Simulation summary

With rev-vdW-DF2, we obtain for scission of Al(C2H5)I* into AlI* and C2H5* on Al-terminated ZrAl3 (110) in the D0₂₃ (ZrAl3-type) structure an Al-C bond length in the transition state (breaking bond) of 2.51 Å, a magnitude of the imaginary vibrational wavenumber at the saddle point, slab kept rigid of 61 cm^-1, a net QTAIM charge on the adsorbate in the transition state of -0.83 e and a zero-point energy contribution to the forward activation barrier of -0.03 eV.

Calculations on the elementary step Al(CH3)3Cl* + * → Al(CH3)2Cl* + CH3* on Ru(0001) with rev-vdW-DF2 yield an Al-C bond length in the transition state (breaking bond) of 2.83 Å, a magnitude of the imaginary vibrational wavenumber at the saddle point, slab kept rigid of 98 cm^-1, a net QTAIM charge on the adsorbate in the transition state of 0.03 e and a zero-point energy contribution to the forward activation barrier of -0.01 eV.